DFT (r2SCAN) run on monoclinic Sr₆P₃N (111̄) surface in P2₁/c (remark: may be polar) finished: E_surf = 0.72 J m-2
r²SCAN+rVV10 run on RbSbTe2 in R-3m finished: average volume per atom = 36.8 Å³/atom
r²SCANh run on monoclinic Sr₇GeNb₁₆O₃₂ in Cm finished: average volume per atom = 13.2 Å³/atom
the study of a molecule's splitting in DFT (r²SCAN, on a path from the gas that only a learned potential relaxed) run on rhombohedral lanthanum yttrium oxide (LaYO₂) in R3̄m, (011̄2) slab (remark: on (01−12)) finished: r2SCAN activation energy for H₂ dissociation from the gas phase = 0 eV
hybrid DFT (HSE06) run on hexagonal silver copper aluminum oxide (Ag₇CuAl₈O₁₆) in P6̄m2 finished: average volume per atom = 10.9 Å³/atom
band alignment (HSE06, as a correction to r²SCAN+rVV10) run on monoclinic Bi₂O₂(SO₄) in C2/c, (101̄) slab (remark: about 0.9 eV more on a face of like energy) finished: lowest energy barrier for charge injection from rutile-phase TiO₂ with the HSE06 hybrid functional = -1.83 eV, hole barrier height from rutile TiO₂ (HSE06) = -1.83 eV
DFT (r2SCAN) run on zircon-type DyAsO₄ (100) surface (remark: 4f levels left out) finished: E_vac − E_VBM = 7.80 eV
r²SCAN+rVV10 run on BaSc2F8 in C2 finished: average volume per atom = 14.5 Å³/atom
the study of doping limits (r²SCAN, against HSE06's band edges) run on B-Nb₂O₅ finished: n-type doping limit below the conduction band minimum = -0.35 eV, p-type doping limit relative to the valence band maximum = 1.82 eV
DFT (r2SCAN) run on cubic silver tantalum telluride (Ag₃TaTe₄) in P4̄3m finished: net spin moment = 0.00 μB per atom
DFT (LDA) run on Ti3N in R-3c finished: calculated band gap = 0.00 eV
r²SCAN+rVV10 run on AuSi in Cmcm, (100) surface finished: work function = 4.50 eV
r²SCAN+U run on triclinic silver vanadium oxide (AgV₂O₆) in P1̄ finished: rigidity modulus = 46 GPa, elastic modulus = 120 GPa
r²SCAN+rVV10 run on rhombohedral zirconium oxide (Zr₄O) in R3̄, (112̄0) slab finished: E_surf = 2.15 J m-2
DFT (r2SCAN) run on orthorhombic zirconium titanium nitride (ZrTiN) in Pmmn finished: calculated density = 5.86 g/cm³, energy relative to the most stable decomposition products = 73 meV/atom, E_coh per atom = 6.40 eV/atom, D(E_F) = 0.61 per eV per atom
DFT (r2SCAN) run on orthorhombic gadolinium cobalt nickel boride (GdCo₂Ni₂B) in Cmmm, (221) slab finished: E_surf = 2.08 J m-2
GW (G0W0@r²SCAN) run on KDyO2 in R-3m, start: r²SCAN (remark: 4f levels left out) finished: calculated band gap = 6.43 eV
r²SCAN+rVV10 run on CsCl-type SrTe (321) surface finished: E_vac − E_VBM = 4.10 eV
OFR2 run on tetragonal intermetallic CrPt₂ in I4/mmm finished: net spin moment = 0.00 μB per atom
DFT (r2SCAN) run on tetragonal ScZr₃CON₂ in P4/mmm finished: net spin moment = 0.00 μB per atom
DD-r²SCANH with spin-orbit coupling run on orthorhombic magnesium tantalum oxide (MgTa₂O₆) in Pbcn finished: DD-r2SCANH minimum direct gap minus fundamental gap = 0.07 eV
DFT (r2SCAN) run on tetragonal sodium barium manganese arsenide (NaBaMn₄As₄) in P4/mmm finished: calculated band gap = 0.00 eV
the study of doping limits (r²SCAN, against HSE06's band edges) run on chalcopyrite ZnSiP₂ in I4̄2d finished: p-type doping limit relative to the valence band maximum = -0.06 eV, n-type doping limit below the conduction band minimum = -0.053 eV
r²SCAN+rVV10 run on Ho3GeTe2 in Fddd (remark: 4f moments left out) finished: net spin moment = 0.00 μB per atom
DFT (r2SCAN) run on Ba4Lu6O13 in Iba2 finished: average volume per atom = 16.6 Å³/atom
r²SCAN+rVV10 run on monoclinic lanthanum magnesium antimonide (La₂Mg₂Sb₃) in C2/m finished: rigidity modulus = 27 GPa, elastic modulus = 70 GPa
r²SCAN+rVV10 run on triclinic CuC₆N₅H₄ in P1̄ finished: net spin moment = 0.00 μB per atom
DFT (r2SCAN) run on tetragonal lutetium platinum boride (LuPt₃B) in P4mm, non-spin-polarized finished: average volume per atom = 15.5 Å³/atom
DFT (r2SCAN) run on rhombohedral indium gallium oxide (In₃GaO₆) in R3̄ finished: average volume per atom = 12.2 Å³/atom
DFT (r2SCAN) run on trigonal hafnium sulfide (HfS₂) in P3̄m1 finished: enthalpy of formation = -1.80 eV/atom
DFT (LDA) run on rhombohedral intermetallic BaYMg₁₇ in R3m finished: average volume per atom = 23.8 Å³/atom
r²SCANh run on rhombohedral LiY₁₈Cu₅Si₆S₄₂ in R3 finished: calculated E_g (with SOC) = 2.77 eV, calculated density = 3.95 g/cm³, energy relative to the most stable decomposition products = 6 meV/atom